orthorhombic C8H6Br2CdN4 (space group Cmcm)
functional: r2SCAN+rVV10 shifted to the HSE06 gap
onset of direct absorption at 1 per μm: 3.15 eV
calculated onset above band gap: 0.36 eV
onset of direct absorption at 10 per μm: 4.34 eV
direct absorption at 589 nm: 0.00 per μm
efficiency of an ideal solar cell 0.5 μm thick by direct absorption: 3.5 %

Cs3Pb2CuF9 (space group C2/m)
functional: r2SCAN shifted to the HSE06 gap
onset of direct absorption at 1 per μm: 4.21 eV
calculated onset above band gap: 0.56 eV
onset of direct absorption at 10 per μm: 4.96 eV
direct absorption at 589 nm: 0.00 per μm
efficiency of an ideal solar cell 0.5 μm thick by direct absorption: 0.2 %